crystal	symmetry	system	functional	remark	result
underdense amorphous InGaZnO4 of density 5.53 g/cm³	-	In atom (neighbours O at 2.05, 2.15, 2.17 and 2.21 Å; H at 1.81 Å; nearest metal Zn at 3.20 Å; 1.81 Å from the defect) at an O vacancy holding one H (charge +1; as H on metal; the missing O was bonded to 2 In and 1 Zn; nearest metals In at 1.9 Å, In at 2.0 Å, In at 3.2 Å, Zn at 3.4 Å and In at 3.4 Å)	HSE06 ΔSCF on r2SCAN geometries	not checked against measurements; a learned potential made the glass; includes a lasting rearrangement of the glass; without the cell's charged background, about 0.2 eV higher per unit of positive charge	core-level In 3d binding-energy shift (relative to its element's mean in the defect-free film) -0.11 eV
rutile SnO2	P42/mnm, no. 136	Al substitutional on Sn next to an O-site vacancy, energetically preferred configuration in each charge state	DFT-HSE06	the supercell may bias an open shell's anisotropy; not checked against measurements	slope of the formation energy with tensile biaxial strain in the (001) plane (charge +2, Fermi level at the valence band top) 80 meV/%; slope of the formation energy with tensile strain under uniaxial stress along [100] (charge +2, Fermi level at the valence band top, minimum over orientations) 15 meV/%; slope of the formation energy with tensile strain under uniaxial stress along [100] (charge +2, Fermi level at the valence band top, maximum over orientations) 19 meV/%
association complex formed by RuF5 and SiH2Cl2 in the gas phase before they exchange ligands to yield RuHF4 and SiHCl2F	-	spin quartet	PW6B95-D3(BJ)//ωB97X-D3(BJ)	not checked against measurements	enthalpy at 298 K relative to the separated reactants -83.8 kJ/mol
cleavage by aqueous H3PO4 of the P–O bond in the PSG cluster model PO(OH)2-OSi(OH)3	-	direct reaction in 1 M etchant without forming an adduct, 3 extra explicit solvent waters	LC-ωPBE-D3(BJ)/SMD//B3LYP-D4	this method missed its lab check; the change with temperature is unreliable	log10 of the Eyring rate per bond in s⁻¹ (80 °C, 1 mol/L of etchant) -10.5; log10 of the Eyring rate per bond in s⁻¹ (160 °C, 1 mol/L of etchant) -8.2
the reaction CH3CCHC(CH3)O* → CH3CCHCCH3* + O* on Al/Sc-terminated Al3Sc(111)	-	-	harmonic transition-state theory on optB88-vdW//rev-vdW-DF2	the same calculation in rev-vdW-DF2 missed its lab check on barriers	log10 of the forward rate constant in s⁻¹ (200 °C) 7.7; log10 of the forward rate constant in s⁻¹ (300 °C) 8.7; log10 of the forward rate constant in s⁻¹ (400 °C) 9.3; log10 of the backward rate constant in s⁻¹ (300 °C, per site at unit coverages) -7.2
Ta in place of one Si atom in the top plane of the Si-terminated C54-TiSi2(111) surface	-	axes a < b < c	BEEF-vdW on rescaled rev-vdW-DF2 geometries	the same calculation in rev-vdW-DF2 missed its lab check on pure metals; the clean surface is partly reconstructed	substitution energy (Ta taken from solid Ta, Si returned to solid Si) 1.98 eV; segregation energy (from the like site 4.4 Å deep, negative if this site is favored) 0.43 eV
the Al adatom on Al/Rh-terminated CsCl-type RhAl(211)	-	ideal cut	PBEsol + transition-state theory with r2SCAN vibrations	the same calculation in r2SCAN missed its lab check on pure metals' adatoms; this ideal face wouldn't be stable in equilibrium	log10 of the defect's own diffusion coefficient in cm²/s at 300 °C (across [01-1]) -14.2
ZB Al0.67Sc0.33N:Mg (Mg on 12.5% of cation sites, compensating V_N on 4.17% of N sites)	-	cell and ions relaxed to zero stress, single Al26Sc16Mg6N46 SQS cell	DFT (LDA)	not checked against measurements	energy relative to the wurtzite phase 134.4 meV per formula unit
SiBrI3* on Si-terminated NbSi2(10-12)	-	-	detailed balance with unit sticking on r2SCAN+rVV10//rev-vdW-DF2	the same calculation in rev-vdW-DF2 missed its lab check on binding energies	log10 of the desorption rate constant in s⁻¹ (200 °C) 9.3; log10 of the desorption rate constant in s⁻¹ (300 °C) 10.6; log10 of the desorption rate constant in s⁻¹ (400 °C) 11.4
AlMe2Cl adsorbed on 4H-SiC(000-1), with one H on each top C atom	-	coverage 1.02 per nm², intact	ωB97M-V//r2SCAN+rVV10	not checked against measurements; counts from the monomer, though the vapour can be largely dimers	adsorption energy (negative if bound) -0.53 eV
dissociation of adsorbed Ta(CH3O)4 into adsorbed Ta(CH3O)3 and CH3O on the Al-terminated Al3Ta(110) surface	-	-	harmonic transition-state theory on RPBE//rev-vdW-DF2	-	log10 of the forward rate constant in s⁻¹ (200 °C) 7.6; log10 of the forward rate constant in s⁻¹ (300 °C) 8.8; log10 of the forward rate constant in s⁻¹ (400 °C) 9.6; log10 of the backward rate constant in s⁻¹ (300 °C, per site at unit coverages) 10.3
polar orthorhombic HfO2 (space group 29) with cation-site In at 6.25% and compensating O vacancies on 1.56% of the O sublattice	-	(001)-oriented film, ε = 0% (biaxial), one Hf30In2O63 special quasirandom structure, monodomain, x1 along the long cell axis, x3 along P referenced to fluorite	r2SCAN+rVV10	not checked against measurements	piezoelectric constant e33 -1.19 C/m²; piezoelectric constant e31 -1.38 C/m²; piezoelectric constant e32 -1.23 C/m²; piezoelectric constant e15 -0.14 C/m²; piezoelectric constant e24 0.60 C/m²
gas-phase DI channel e⁻ + HfF4(NH3) → 2e⁻ + HfF3(NH3)⁺ + F	-	-	CCSD(T)//ωB97X-D3(BJ)	not checked against measurements	thermochemical threshold energy at 0 K 12.93 eV
amorphous indium gallium oxide with an atomic In:Ga ratio of 3:1	-	Ga atom (bonded to 5 O; 2.75 Å from the defect) at an O vacancy (charge +2; the missing O was bonded to 1 In and 2 Ga; nearest metals Ga at 2.1 Å, In at 2.3 Å, Ga at 2.8 Å, In at 3.4 Å and Ga at 3.4 Å)	DFT-r2SCAN	not checked against measurements; a learned potential made the glass; includes a lasting rearrangement of the glass; without the cell's charged background, about 0.2 eV higher per unit of positive charge; with the core hole its sign may differ	initial-state Ga 1s binding-energy shift (relative to its element's mean in the defect-free film) -0.06 eV; initial-state Ga 1s binding-energy shift (relative to the same atom without the defect) 0.26 eV
porous methylated silica glass (SiCOH) containing two CH3 groups per three Si (modeled by Si27C18O45H54)	-	one He atom	transition-state theory on r2SCAN on r2SCAN+rVV10 geometries	not checked against measurements; the glass is a bond-switching model; may be far too high, as there is hardly a barrier; uncertain by an order of magnitude or more; a real film may be far more permeable; in some cells the top is approximate, as no saddle converged	log10 of the permeability in mol/(m s Pa) (dilute gas, 25 °C, median over 5 cells) -12.1; log10 of the permeability in mol/(m s Pa) (dilute gas, 200 °C, median over 5 cells) -12.0; log10 of the permeability in mol/(m s Pa) (dilute gas, 400 °C, median over 5 cells) -11.9
gaseous GeI⁺	-	singlet, cation of: iodogermylidyne radical	ωB97X-D3(BJ)	-	zero-point energy 0.020 eV; harmonic wavenumber 330 cm-1